{"compound": "ZnAl2Te2Se2", "space_group": "C2", "method": "r²SCAN+rVV10", "cell volume per atom [Å³ per atom]": 27.2}
{"compound": "LiInGeSe4", "space_group": "I-4", "method": "r²SCAN+rVV10", "E_form [eV atom⁻¹]": -0.71}
{"compound": "Cu2Sc2O5", "space_group": "Pna21", "method": "DFT (PBEsol)", "computed smallest valence-to-conduction band separation at the same k-point [eV]": 0.55}
{"compound": "Ba2Cu3O6", "space_group": "P42212", "method": "DFT (r2SCAN)", "average surface energy γ_avg of the Wulff particle [J/m^2]": 0.69, "Wulff area ratio A_{hkl}/A_total for the dominant form [%]": 66, "equilibrium morphology flatness": 1}
{"compound": "La5Ni2PtGa2Si3BrF", "space_group": "P3m1", "method": "r²SCAN+rVV10", "remark": "the magnetic order is undecided", "largest site-resolved magnetic moment [Bohr magnetons]": 0.20, "μ0M [T]": 0.02, "magnitude of the spin polarization at the Fermi level [%]": 13, "energy by which FM order is favored over the best competing order [meV per magnetic atom]": 0.0}
{"compound": "ThSiPO2N3", "space_group": "P21/c", "method": "DFT (r2SCAN)", "crystallographic density Dx [g/cm3]": 6.17, "formation energy ΔEcp relative to the most competing phases [meV/atom]": 1, "atomization energy per atom [eV atom⁻¹]": 6.35}
{"compound": "h-ZrRuAs", "method": "DFT (r2SCAN)", "magnetic moment per atom [μB/atom]": 0.00}
{"compound": "InGa3Se5", "space_group": "P3m1", "method": "r²SCAN+rVV10", "compression modulus [GPa]": 34}